{"formula": "monoclinic Pd5Sn", "sg": "No. 12", "case": "(100) surface plane, film thickness 12.4 Å", "xc": "PET-MAD-S 1.6 (machine-learned potential)", "γ_surf [J m-2]": 1.66}
{"formula": "monoclinic Mg2HfZrN4", "sg": "No. 10", "case": "Li dopant on a Mg site (site 1 of 2), sublattice concentration 1/8", "xc": "AM05", "remark": "doubtful: it includes the strain energy of another functional's geometry", "ΔE_sub [eV]": 2.02}
{"formula": "tetragonal ZnSnBi2", "sg": "No. 122", "case": "(110) surface plane, film thickness 6.9 Å", "xc": "r²SCAN+SOC", "DOS within ~0.2 eV of EF [states/eV per atom]": 0.241}
{"formula": "Nb3AuN", "sg": "R-3m", "case": "Al substituting for Au, 1 in 7", "xc": "TM", "DOS within ~0.4 eV of EF [states/eV per atom]": 0.775}
{"formula": "tetragonal CrRu5Al4", "sg": "No. 123", "xc": "HSE", "magnetic moment [Bohr magnetons per atom]": 0.18}
{"formula": "orthorhombic Fr2Ni3S4", "sg": "No. 69", "case": "(110) surface plane, film thickness 10.1 Å", "xc": "r²SCAN", "γ_surf [J m-2]": 0.74}
{"formula": "rhombohedral RuNi3Si4", "sg": "No. 146", "xc": "HSE12s", "DOS within ~0.4 eV of EF [states/eV per atom]": 0.220}
{"formula": "Cr3CoTe8", "sg": "C2/m", "case": "sheet, 1 layer", "xc": "rVV10", "magnetic moment [Bohr magnetons per atom]": 0.62}
{"formula": "orthorhombic YMnSi", "sg": "No. 62", "case": "neutral Mn self-interstitial, 24-atom host supercell, chemical potentials taken from the elemental phases", "xc": "PET-OMat-S (machine-learned potential)", "formation energy [eV]": 1.78}
{"formula": "MnCo4", "sg": "I4/m", "case": "(101) surface, 8.7 Å film", "xc": "optPBE-vdW", "E_vac − EF [eV]": 4.62}
{"formula": "tetragonal Sr2Rh3AgSb4", "sg": "No. 115", "case": "neutral Rh on the Sb site (site 2 of 3), cell size N_atoms = 30", "xc": "r²SCAN", "DOS within ~0.4 eV of EF [states/eV per atom]": 0.610}
{"formula": "tetragonal MgHgSn2P4", "sg": "No. 82", "case": "Se dopant on a P site, sublattice concentration 1/16", "xc": "r²SCAN", "computed largest gap near EF [eV]": 0.807, "computed occupied-unoccupied gap [eV]": 0.000}
{"formula": "K2PdF4", "sg": "P4/mmm", "case": "neutral Pd vacancy, 28-atom cell", "xc": "DD-PBE0", "remark": "doubtful", "computed largest gap near EF [eV]": 2.538}
{"formula": "tetragonal Au5Cu3", "sg": "No. 123", "xc": "EAM (force field)", "V/N [Å³/atom]": 15.1}
{"formula": "PtPdNi2Si2", "sg": "P4mm", "case": "neutral Ni-on-Pt antisite, 24-atom cell, from the pure elements", "xc": "GGA-PBEsol", "formation energy [eV]": 0.69}
{"formula": "CrB-type YGe", "case": "(100) surface plane, film thickness 8.5 Å", "xc": "HSE", "DOS within ~0.2 eV of EF [states/eV per atom]": 0.609}